Crystal	Space group	Case	Functional	Remark	Mean outward shift of the defect site's first shell of neighbours [Å]	Largest shift of a host atom [Å]
Ti8C5O3	R-3m	neutral O vacancy, 32-atom cell	DFT (r2SCAN)	-	0.013	0.039
As1 H2 Mn1 O5	C2/c	neutral As vacancy (VAs), 36-atom simulation cell	hybrid DFT (HSE06)	not the ground state; doubtful	0.112	0.623
Al6AsSb5	Pmm2	neutral Sb vacancy (site 2 of 3), 48-atom cell	DFT (r2SCAN)	-	-0.390	0.447
Si2 Ta3	P4/mbm	neutral Si vacancy (VSi), 30-atom simulation cell	DFT (r2SCAN)	-	-0.030	0.164
In4Ga3AlAs8	Pm	neutral As vacancy (site 7 of 8), 32-atom cell	DFT (r2SCAN)	-	-0.232	0.579
Ga2 Pt1 Zr1	Pnma	neutral Ga vacancy (VGa) (next to 3 Ga, 2 Pt and 4 Zr), 32-atom simulation cell	DFT (r2SCAN)	-	-0.097	0.160
As2 Ga1 In1	Pmm2	neutral As-on-Ga antisite (AsGa) (site 1 of 2), 24-atom simulation cell	DFT (r2SCAN)	-	0.118	0.157
Ag3Al5	P2/m	neutral Al-on-Ag antisite (next to 5 Ag and 7 Al), 32-atom cell	DFT (r2SCAN)	-	-0.004	0.098